Computed values

Sr3Se2Te (P-3m1); DFT-LDA; direction-averaged hole mass mh (harmonic mean) 0.407 mₑ; G_Hill 28.39 GPa; E_VRH 70.66 GPa; elastic stiffness coefficient c11 81.49 GPa; elastic stiffness coefficient c12 23.57 GPa
MgScAlO4 (Imma); r2SCAN meta-GGA; volume 10.7 Å^3/atom
Ti3Co2Cu (P-3m1); r2SCAN meta-GGA; net magnetization 0.15 μB per atom
B3N2As (I-4m2); r2SCAN meta-GGA; volume 8.2 Å^3/atom
AgGaS2 (Cc), on the lattice of AuGaS2; DFT-LDA; calculated VBM–CBM gap 1.04 eV [observed: unstrained AgGaS2 (I-42d): band gap = 2.56 eV]
SrCaPt3Zn (R3m), ε_[1-100] = +0.75%, uniaxial; r2SCAN meta-GGA; mean transverse normal strain -0.198 %
TlInTe2 (I-4m2), lattice fixed to that of CsInTe2; TPSSh; calculated VBM–CBM gap 0.99 eV [observed: unstrained TlInTe2 (I4/mcm): band gap = 0.86 eV (indirect)]
CdZn3S3Se (P3m1); PET-OMAD-S (machine-learned potential); lowest zone-centre optic mode frequency (negative when imaginary) 39.60 cm^-1; orientation-averaged phonon thermal conductivity at room temperature 9.688 W/(m K); in-plane (⊥ c) lattice thermal conductivity at room temperature 10.68 W/(m K); κph ∥ c at room temperature 7.699 W/(m K); isotopically pure lattice thermal conductivity κ_pure at room temperature, averaged over x, y and z 10.13 W/(m K)